Calculated properties

r²SCAN gives intermetallic Ag3Al (R3) a total magnetic moment per atom of 0.00 μ_B/atom.
r²SCAN gives the zirconium chromium silicide Zr2Cr4Si5 (Ibam) a total magnetic moment per atom of 0.00 μ_B/atom.
r²SCAN gives L10 CdPd a total magnetic moment per atom of 0.00 μ_B/atom.
r²SCAN gives the yttrium boride YB6 (Pm-3m) a total magnetic moment per atom of 0.00 μ_B/atom.
r2SCAN+U gives MnSeO3 (Pnma) a total magnetic moment per atom of 0.00 μ_B/atom.
r2SCAN+rVV10 gives LiGeSbSe3 (P3m1) a total magnetic moment per atom of 0.00 μ_B/atom.
r2SCAN+rVV10 gives intermetallic Sc4IrIn3 (P4/mmm) (remark: the magnetic order is undecided) a total magnetic moment per atom of 0.12 μ_B/atom.
r²SCAN predicts that intermetallic Zr3Tc2Zn (P4/mmm) has a total magnetic moment per atom of 0.00 μ_B/atom.
HSE predicts that the zirconium tin selenide ZrSnSe4 (P2/m) has a total magnetic moment per atom of 0.00 μ_B/atom.
HSE gives the thorium titanium oxide ThTi2O6 (C2/c) a total magnetic moment per atom of 0.00 μ_B/atom.
r2SCAN+rVV10 predicts that Ga2BaSiSe6 (P1) has a total magnetic moment per atom of 0.00 μ_B/atom.
r²SCAN predicts that Zr4CoN2 (Cmcm) has a total magnetic moment per atom of 0.00 μ_B/atom.